Computed values

Calculations on Zr_Hf in Mg2Hf2Pt3 (R-3m, no. 166) (1 in 8) with MS-B86bl (remark: doubtful: it includes the strain energy of another functional's geometry) yield a substitutional energy of 0.09 eV.

With SOGGA, we obtain for Mg8Ga (I4/mmm, no. 139) (remark: doubtful: it includes the strain energy of another functional's geometry) an enthalpy of formation of -0.02 eV per atom.